DFT results

We ran optB88-vdW//rev-vdW-DF2 on CHCHNH on Si-terminated NiSi$_2$(111) (remark: the same calculation in rev-vdW-DF2 missed its lab check) and found that its E$_{form}$ (ref. CH$_4$(g), NH$_3$(g), H$_2$(g)) is 1.87 eV. We ran rev-vdW-DF2 on HCO adsorbed on Mo(110) precovered with 5.3 Cl per nm² (1.12 nm² cell) (remark: this method missed its lab check on clean surfaces; the layer rearranges into a higher form than its reference, and a lower one may exist) and found that its E$_{form}$ (ref. CH$_4$(g), H$_2$O(g), H$_2$(g)) is 0.63 eV and its change in adsorption energy relative to the clean surface (positive = weaker binding) is 0.44 eV. We ran rev-vdW-DF2 on Al(CH$_3$)$_3$Br on Al-terminated Al$_3$Ta(110) (remark: this method missed its lab check) and found that its ΔE$_{form}$ (ref. Al(s), HBr(g), CH$_4$(g), H$_2$(g)) is -0.45 eV. We ran RPBE//rev-vdW-DF2 on Al(Me-amd) adsorbed on Ni(111) (Me-amd: N,N'-dimethylacetamidinate) (remark: the same calculation in rev-vdW-DF2 missed its lab check) and found that its ΔE$_{form}$ (ref. Al(s), CH$_4$(g), NH$_3$(g), H$_2$(g)) is 3.37 eV.